Calculated properties

compound; symmetry; case; theory; result
Hf2IrSi2 (hafnium iridium silicide); C2/m; -; r2SCAN+SOC; density of states N(E) averaged over approximately EF ± 0.4 eV 0.335 states/eV per atom
Sn2PtSe6 (tin platinum selenide); C2/m; -; rVV10; lowest ω_opt(Γ) (< 0 if imaginary) 51.22 cm^-1
RaCa2As2; P-3m1; (11-20) surface, 4.9 Å film; MS0; electron affinity 2.07 eV
Ag2PdCoF6; P-1; -; PBEsol+DMFT; "maximum long-time d-shell magnetic moment in the paramagnetic phase 2.890 μ_B; largest instantaneous d-shell magnetic moment 2.909 μ_B"